First-principles data

intermetallic BaGa₅ (P6/mmm, #191) was studied in r2SCAN, where its volume equals 22 Å³/atom.
FeTi2O5 (Cmcm) was studied in HLE16, where its net moment equals 0.5 μB/atom.
Within MS-PBEl, the intermetallic Cu₃In(0001) surface (P6₃/mmc, #194) (film thickness 6.4 Å) is found to have a work function of 4.4 eV.
Within r2SCAN+rVV10, Ge2ZnO2BrCl (P-1) is found to have an energy of mixing from Ge2ZnO2Cl2 and Ge2ZnO2Br2 in the C2/m structure of 1.242 meV/atom.
Within LDA, a neutral Zr interstitial (Zrᵢ) in Hf₂ZrS₄Se₂ (P3̄m1, #164) (36-atom supercell) is found to have a largest spin moment on one atom of 0.000 μB.
Within PBEsol, the RuPdGeSi(010) surface (Pmn2₁, #31) (film thickness 11.3 Å) (remark: doubtful) is found to have a work function of 4.8 eV.
Within HISS, Br on the O site (Br_O) (4-fold site) in titanium oxide (Ti₄O₅) (I4/m, #87) (site fraction 1/20) (remark: doubtful: the cell isn't fully relaxed) is found to have a density of states within about 0.4 eV of the Fermi level of 0.184 states/eV per atom.
Within HSE06, the intermetallic Sc₂Au₄ZnGa(101̄0) surface (R3̄m, #166) (film thickness 4.0 Å) is found to have a theoretical band gap of 0.0 eV.
Within r2SCAN, the neutral Ba vacancy (V_Ba) (site 1 of 2) in barium ruthenium nickel oxide (Ba₃Ru₂NiO₉) (P3̄m1, #164) (30-atom supercell) (remark: not the ground state; doubtful) is found to have a theoretical gap between filled and empty levels of 0.000 eV.
Within BEEF-vdW, a neutral N interstitial (Nᵢ) in vanadium nitride (V₃N₂) (R3̄c, #167) (V-rich limit, 40-atom supercell) (remark: doubtful: it includes the strain energy of another functional's geometry) is found to have a defect formation energy of 2.2 eV.
sodium nickel hydride (Na₂NiH₄) (I4/mmm, #139) was studied in r2SCAN+rVV10, where its density of states within about 0.4 eV of the Fermi level equals 0.152 states/eV per atom.
B on the C site (B_C) in potassium carbide (KC) (I4₁/acd, #142) (site fraction 1/16) was studied in PBEsol, where its net spin moment of the cell equals 1 μB and its largest spin moment on one atom equals 0.165 μB.
Within AM05, P on the S site (P_S) (site 3 of 4) in lead tin sulfide (Pb₇SnS₈) (P4/mmm, #123) (site fraction 1/16) (remark: doubtful: it includes the strain energy of another functional's geometry) is found to have a substitution energy of 1.6 eV.
Within HSE12s+SOC, a sheet of PtSSe (remark: doubtful) is found to have an ionization energy of 6.3 eV.
Within AM05, Sn on the As site (Sn_As) in In₅N₂PAs₂ (Cm, #8) (site fraction 1/6) (remark: doubtful: it includes the strain energy of another functional's geometry) is found to have a substitution energy of 1.4 eV.
Within PBEsol, intermetallic Sc₄Au₃In (R3̄m, #166) is found to have an energy of formation of -0.7 eV/atom.
Within PBEsol, a (001)-oriented surface of gadolinium ruthenium oxide (GdRuO₄) (P2₁/c, #14) (film thickness 7.2 Å) (remark: not the ground state; doubtful) is found to have a largest spin moment on one atom of 6.822 μB.
the NaCl-type dysprosium monosulfide(110) surface (film thickness 3.9 Å) was studied in r2SCAN+SOC (remark: not the ground state), where its net moment equals 2.2 μB/atom.
Hf4ZrCo5 (P4/mmm) was studied in HSE06 (remark: doubtful), where its net moment equals 0.5 μB/atom.
Within HISS, a slab model of the (110) surface of intermetallic Fr₃Bi (≈10 Å thick, Fr → Li substitution at the outermost Fr sites) is found to have a work function of 3.1 eV.
Within r2SCAN+rVV10, PbFe2P4O14 (P-1) (remark: not the ground state) is found to have a largest spin moment on one atom of 4.126 μB.
A (100)-oriented surface of calcium ruthenium rhodium carbide (CaRuRhC₂) (I4̄m2, #119) (film thickness 7.4 Å) was studied in rev-vdW-DF2, where its work function equals 4.8 eV.
Within r2SCAN+SOC, the intermetallic SrPtZn(100) surface (P4/nmm, #129) (film thickness 10.8 Å) is found to have a work function of 3.0 eV.
Within HSE06, the diniobium trioxide(0001) surface (R3̄, #148) (film thickness 9.6 Å) is found to have an ionization energy of 5.1 eV.